Simulation summary

At the r2SCAN level, the (112̄0) facet of tantalum heminitride (P3̄1m) (10.5-Å-thick slab) shows a work function of 3.89 eV.
At the PBEsol level, the (110) surface of Sc4Rh3Cu (P4/mmm) (11.2 Å film) shows a work function of 3.93 eV.
According to PBEsol, the (112̄0) facet of NiPdF₂ (R3̄m) (7.1-Å-thick slab) has a work function of 4.48 eV.
At the HSE06 level, the (010) facet of CoSc₂Si₂ (C2/m) (7.8-Å-thick slab) shows a work function of 4.18 eV.
According to rev-vdW-DF2, the (100) surface of MgHfZn (P4/nmm) (6.4 Å film) has a work function of 3.79 eV.
According to MS0, the (100) surface of LuPb2 (I4/mmm) (11.5 Å film) has a work function of 3.55 eV.
According to HSE06, the (101) facet of γ-Rh₂SrAs₂ (15.2-Å-thick slab) has a work function of 4.30 eV.
At the r2SCAN level, the (010) facet of VTi₂Si₃ (Amm2) (7.5-Å-thick slab) shows a work function of 4.45 eV.
According to HSE06, the (112̄0) facet of NbTaC (P3m1) (7.8-Å-thick slab) has a work function of 3.34 eV.
At the LDA level, the (110) surface of Ir4PtAl5 (P4/mmm) (8.3 Å film) shows a work function of 5.13 eV.
At the r2SCAN level, the (110) facet of GaFeHf₄ (P4/mcc) (9.0-Å-thick slab) shows a work function of 3.24 eV.
At the LDA level, an atomically thin sheet of CuFeO (P4/nmm) (layer count 2) (remark: not the ground state) shows a work function of 4.94 eV.
According to LDA, the (001) surface of Ni3Si4 (C2/m) (4.5 Å film) has a work function of 4.79 eV.
According to HSE06, the (100) facet of Sn₃RuY (I4mm) (7.0-Å-thick slab) (remark: doubtful: the cell's symmetry or starting geometry may have kept it from a lower structure) has a work function of 4.21 eV.
According to HSEsol+SOC, the (101̄0) facet of ZnAg₂La (R3̄m) (7.9-Å-thick slab) has a work function of 3.28 eV.
According to r2SCAN, the (100) facet of Cu₄Ni₄Pd (I4/mmm) (7.6-Å-thick slab) has a work function of 4.41 eV.
At the HSE06 level, a (101)-oriented film of InZn₂Hf₃ (t_film ≈ 12 Å, surface ∥ parent {301}_tet) shows a work function of 3.98 eV.
According to WC, a (010)-oriented film of Pt₂TaSi₃ (ca. 9 Å thick, in the ordered crystal's own setting, outermost Ta sites occupied by Hf) has a work function of 3.93 eV.
According to HSE06, a (112̄0)-oriented film of CuSrAs (ca. 8 Å thick, in the ordered crystal's own setting, outermost As sites occupied by Bi) (remark: doubtful: this k-mesh is coarse for a metal) has a work function of 3.24 eV.
According to HSEsol+SOC, the (11-20) surface of Mg2Pd3Sb (P-3m1) (9.1 Å film) has a work function of 4.21 eV.
According to HSE06, the (110) facet of Pd₂Sc₃ (P4/mmm) (4.6-Å-thick slab) has a work function of 3.17 eV.
According to r2SCAN, the (100) facet of Ni₂Fe₃ (Pmna) (8.0-Å-thick slab) has a work function of 4.79 eV.
At the HSE12s level, the (010) facet of Ga₅Cu₂Ba (Immm) (14.2-Å-thick slab) shows a work function of 3.94 eV.
At the HSE06 level, the (110) surface of PdAl (P213) (13.7 Å film) shows a work function of 4.58 eV.